monoclinic ScAg2InS4 (space group #10), with the lattice vectors of ScAg2BiS4
functional: DFT-r2SCAN
mean nearest-neighbour distance: 2.699 angstrom
mean In-site bond distance (CN = 6): 2.696 angstrom